According to rev-vdW-DF2//r2SCAN+rVV10, the reaction N-H* + SiMe3(NEt2) → N-SiMe3* + HNEt2 (SiMe3(NEt2) = (diethylamino)trimethylsilane) on a-Si3N4 with an areal density of 4.3 per nm² for NH2 and 4.3 per nm² for NH (simulation cell cross-section 1.16 nm²) (remark: r2SCAN+rVV10 missed its lab check on barriers; its edge-sharing tetrahedra may be unusually reactive; one patch of a glass that a learned potential made; the slab has a lower form) has an activation barrier from the adsorbed state of 1.43 eV and an energy of the transition state with respect to the separated reactants of 0.71 eV. According to r2SCAN+rVV10, the reaction aniline → NHPh* + H* (by N-H scission) on clean (110) facet of Mo (simulation cell cross-section 1.12 nm²) (remark: this method missed its lab check on barriers) has an activation barrier from the adsorbed state of 0.92 eV and an energy of the transition state with respect to the separated reactants of -2.55 eV. According to HSE06-D3(BJ)//r2SCAN+rVV10 with a CCSD(T) cluster correction, the etch step (*O)3Si(CF3) + H2O(g) → (*O)3Si(OH) + CHF3(g) (H2O replacing CF3) on α-cristobalite SiO2(101) with 4.9 single silanols per nm² (1.63 nm² cell) (remark: r2SCAN+rVV10 missed its lab check on barriers; a higher saddle may lie on the way) has an activation energy from the adsorbed state of 1.83 eV, an energy of the transition state with respect to the infinitely separated reactants of 1.29 eV and a reverse activation energy relative to the adsorbed products of 3.13 eV. According to r2SCAN+rVV10, the etch step NF3(g) → F (on 1 Hf) + NF2 (on 1 Hf) (NF3 breaking its N-F bond) on clean m-HfO2(-111) (1.31 nm^2 surface supercell) (remark: not checked against measurements) has an activation energy from the adsorbed state of 0.32 eV, an E_TS − E_separated reactants of -0.17 eV, a reverse activation barrier, E_a,rev of 0.91 eV and a largest cumulative energy rise between any state and a later one on the reaction pathway of 0.32 eV. At the rev-vdW-DF2//r2SCAN+rVV10 level, the reaction Cl* + H* → HCl(g) (recombinative desorption) at neighbouring atoms of two dimers in one row (Si-Cl and Si-H) on otherwise clean Si(001)-2×1, with one P atom just under the site (2.36 nm² cell) (remark: r2SCAN+rVV10 missed its lab check on barriers; no saddle was found) shows a reaction barrier of 2.63 eV. At the rev-vdW-DF2//r2SCAN+rVV10 level, the etch step HCl(g) → Cl (on 1 Zr) + H (on 1 O) (HCl splitting its H-Cl bond, starting over Zr and O) on fluorinated monoclinic ZrO2(-111), with 18.0 F per nm² (supercell cross-section 1.33 nm²) (remark: not checked against measurements; a higher saddle may lie on the way; the saddle covers only a later part of the step; the surface is metastable, as it has a lower form) shows an activation energy from the adsorbed state of 0.98 eV, an energy of the transition state with respect to the infinitely separated reactants of 0.68 eV and an overall forward barrier (maximum energy rise between any two states in reaction order) of 0.98 eV. At the r2SCAN+rVV10 level, the etch step *TiF + HF(g) → *TiF-F + H (on 1 O) (HF splitting its H-F bond; once the site has reacted with 1 HF) on pristine TiO2-terminated (001) facet of SrTiO3 in its tetragonal phase (1.21 nm^2 surface supercell) (remark: not checked against measurements; a barrierless path may exist; a higher saddle may lie on the way; a lower path may exist; a surface atom is also pulled from its site) shows an activation energy from the adsorbed state of 1.05 eV, an E_TS − E_separated reactants of 0.02 eV and a reverse activation barrier, E_a,rev of 0.82 eV. According to RPBE//r2SCAN+rVV10, the reaction Si2H6(g) → Si2H5* + H* (dissociative adsorption) at the two atoms of one dimer (bare Si and bare Si) on unpassivated, adsorbate-free Si(001) surface, 2×1 (periodic surface cell, 2.36 nm²) (remark: r2SCAN+rVV10 missed its lab check on barriers) has an activation energy from the adsorbed state of 0.18 eV, an E_TS − E(separated reactants) of 0.31 eV, a barrier for the reverse reaction of 1.90 eV and a max(E_j − E_i) over all states i and later states j of the reaction path of 0.31 eV. According to rev-vdW-DF2//r2SCAN+rVV10, the reaction O-H* + Mo(cht)(CO)3 → O-Mo(CO)3(cht·H)* (Mo(cht)(CO)3 = tricarbonyl(cycloheptatriene)molybdenum) on amorphous Ta2O5 with 4.7 OH per 100 Å² of surface (simulation cell cross-section 1.27 nm²) (remark: r2SCAN+rVV10 missed its lab check on barriers; one patch of a glass that a learned potential made; the saddle may be that of another motion; the slab has a lower form) has an activation barrier from the adsorbed state of 1.14 eV and an energy of the transition state with respect to the separated reactants of -0.08 eV. At the r2SCAN+rVV10 level, the reaction PH2(tBu) → C4H10P* + H* (by P-H scission, with the H going to the surface's N or O, opening one of the surface's Si-N bonds; PH2(tBu) = (tert-butyl)phosphine) on amorphous Si2N2O with surface coverages of 1.7 nm⁻² for NH2, 3.4 nm⁻² for OH and 3.4 nm⁻² for NH (simulation cell cross-section 1.18 nm²) (remark: this method missed its lab check on barriers; its edge-sharing tetrahedra may be unusually reactive; one patch of a glass that a learned potential made; the slab has a lower form) shows an activation barrier from the adsorbed state of 1.75 eV and an energy of the transition state with respect to the separated reactants of 1.21 eV. According to HSE06-D3(BJ)//r2SCAN+rVV10, the reaction O-H* + Hf(NEtMe)4 → O-Hf(NEtMe)3* + HNEtMe (first ligand exchange) on hydroxylated hexagonal La2O3(0001) at a coverage of 10.0 OH per nm² (periodic surface cell, 1.20 nm²) (remark: r2SCAN+rVV10 missed its lab check on barriers; crowded by its periodic images) has an activation energy from the adsorbed state of 0.27 eV, an E_TS − E(separated reactants) of -1.93 eV and a reverse activation energy from the adsorbed products of 1.18 eV. According to ωB97M-V//r2SCAN+rVV10, the reaction O-H* + Mo(NtBu)2(NMe2)2 → O-Mo(NtBu)2(NMe2)* + HNMe2 (Mo(NtBu)2(NMe2)2 = bis(tert-butylimido)bis(dimethylamido)molybdenum) at a full inhibitor layer of aniline (bound by aniline + OH* → C6H6N* + H2O; 4.5 per nm²), less one molecule per cell, on amorphous Al2O3 with 7.2 OH per 100 Å² of surface (simulation cell cross-section 1.11 nm²) (remark: not checked against measurements; crowded by its periodic images; from a constrained structure, not a true saddle; one patch of a glass that a learned potential made; the slab has a lower form) has an activation barrier from the adsorbed state of 6.10 eV. At the rev-vdW-DF2//r2SCAN+rVV10 level, the reaction Ge-H* + MoO2Cl2 → Ge-Cl* + MoHO2Cl (ligand's swap with surface hydrogen) on Ge(100)-(2×1), with one H on each dimer atom (1.28 nm² cell) (remark: not checked against measurements) shows an activation energy from the adsorbed state of 0.76 eV, an E_TS − E(separated reactants) of 0.38 eV, a reverse activation energy from the adsorbed products of 0.17 eV and an overall kinetic barrier for reaction and desorption (largest cumulative climb between any state and a later one) of 0.99 eV. According to ωB97M-V//r2SCAN+rVV10, the reaction In(CH3)3(g) + H* → In(CH3)2* + CH4(g) (exchange with a surface group; the molecule's C atom bonds to the surface group's H atom, and the rest of the molecule stays on the surface) at a surface N adatom on H-covered 2×2 GaN(0001) with adsorbed N adatoms (periodic surface cell, 1.05 nm²) (remark: not checked against measurements) has an activation energy from the adsorbed state of 1.54 eV, an E_TS − E(separated reactants) of 0.62 eV, a reverse activation energy from the adsorbed products of 1.71 eV and an overall kinetic barrier for reaction and desorption (largest cumulative climb between any state and a later one) of 1.54 eV. According to rev-vdW-DF2//r2SCAN+rVV10, the reaction O-H* + Ru(EtCp)(dmpd) → O-Ru(EtCp)* + Hdmpd (Ru(EtCp)(dmpd) = (2,4-dimethylpentadienyl)(ethylcyclopentadienyl)ruthenium) on amorphous TiO2 with 4.1 OH per 100 Å² of surface (simulation cell cross-section 1.46 nm²) (remark: r2SCAN+rVV10 missed its lab check on barriers; a lower path may exist; one patch of a glass that a learned potential made) has an activation barrier from the adsorbed state of 0.81 eV and an energy of the transition state with respect to the separated reactants of -0.46 eV. According to r2SCAN+rVV10, the reaction CH3O3S* → CH3* + O3S* at a full inhibitor layer of methanesulfonic acid (bound by MeSO3H → CH3SO3* + ½ H2; 5.7 per nm²) on bare Ru(0001) (1.57 nm² cell) (remark: this method missed its lab check on layers' densities and losses) has an activation energy barrier of 1.57 eV. According to optB88-vdW//r2SCAN+rVV10, the reaction HexSH → C6H13S* + H* (by S-H scission; HexSH = hexanethiol) on clean (111) facet of Cu (simulation cell cross-section 0.88 nm²) (remark: r2SCAN+rVV10 missed its lab check on barriers; crowded by its periodic images) has an activation barrier from the adsorbed state of 0.54 eV. According to RPBE//r2SCAN+rVV10, the etch step *CoCl + *Cl → CoCl2(g) (the Co is an adatom, and takes Cl from the terrace) on Co(0001) with 1.2×10¹⁴ Cl/cm² on its terrace (0.84 nm^2 surface supercell) (remark: not checked against measurements; a higher saddle may lie on the way) has an activation energy E_a of 0.55 eV and a reverse activation energy from the adsorbed products of 0.32 eV. According to RPBE//r2SCAN+rVV10, the reaction acetone → C3H5O* + H* (by C-H scission, on the surface's metal atoms) on bare TiN(100) (1.16 nm² cell) (remark: r2SCAN+rVV10 missed its lab check on barriers) has an activation barrier from the adsorbed state of 0.92 eV and an energy of the transition state with respect to the separated reactants of 0.93 eV. According to ωB97M-V//r2SCAN+rVV10, the reaction H* + H* → H2(g) (recombinative desorption) at two bonded surface atoms (Ga-H and As-H) on otherwise bare Al0.5Ga0.5As(110) (periodic surface cell, 1.36 nm²) (remark: r2SCAN+rVV10 missed its lab check on barriers; a higher saddle may lie on the way; one random arrangement of the alloy) has a reaction barrier of 1.64 eV and a reverse activation energy from the adsorbed products of 1.54 eV. According to r2SCAN+rVV10, the reaction BuCHCH2 → C6H11* + H* (by C-H scission; BuCHCH2 = 1-hexene) on clean (110) facet of W (simulation cell cross-section 1.13 nm²) (remark: this method missed its lab check on barriers) has an activation barrier from the adsorbed state of 0.28 eV and an energy of the transition state with respect to the separated reactants of -2.22 eV. According to ωB97M-V//r2SCAN+rVV10, the reaction Ge2H6(g) → GeH3* + GeH3* (dissociative adsorption) at the two atoms of one dimer (bare Si and bare Si) on Si0.5Ge0.5(001)-2×1 with co-adsorbed H on surrounding sites (periodic surface cell, 2.46 nm²) (remark: r2SCAN+rVV10 missed its lab check on barriers; a lower path may exist; one random arrangement of the alloy) has an activation energy from the adsorbed state of 0.63 eV, an E_TS − E(separated reactants) of 0.00 eV, a barrier for the reverse reaction of 2.77 eV and a max(E_j − E_i) over all states i and later states j of the reaction path of 0.63 eV. At the rev-vdW-DF2//r2SCAN+rVV10 level, the reaction MoCp2H2 → MoH(C5H5)2* + H* (MoCp2H2 = bis(cyclopentadienyl)dihydridomolybdenum) on model native oxide of Cu: Cu2O(100), bridging OH coverage 5.6 per nm² (simulation cell cross-section 1.43 nm²) (remark: r2SCAN+rVV10 missed its lab check on barriers; a lower path may exist) shows an activation barrier from the adsorbed state of 1.70 eV and an energy of the transition state with respect to the separated reactants of 0.84 eV. At the r2SCAN on r2SCAN+rVV10 geometries level, the reaction Si-CH3 + H2 → Si-H + CH4 of one molecule with one Si-CH3 bond in hydrogenated amorphous silicon carbide (SiC:H) with 42% H (modelled as Si40C44H60) (at the bond with the lowest transition state found) (remark: barely checked against measurements; the glass is a bond-switching model; probably about 0.2 eV too low, to judge by coupled cluster on molecules) shows a ΔE‡ relative to the molecule's lowest minimum beside the bond of 2.06 eV.